First-principles data

Lu$_2$Pd$_2$Pb (P4/mbm), neutral Pd vacancy, 30-atom cell, μ$_i$ = μ$_i$(pure element) / PET-OMat-S (machine-learned potential) / defect formation energy: 1.7 eV
Mg$_2$Zn$_2$S$_3$Se (P3m1), neutral Se on the S site (next to 3 Mg and 1 Zn), 32-atom cell, μ$_i$ = μ$_i$(pure element) / optB88-vdW (remark: doubtful: it includes the strain energy of another functional's geometry) / defect formation energy: 0.8 eV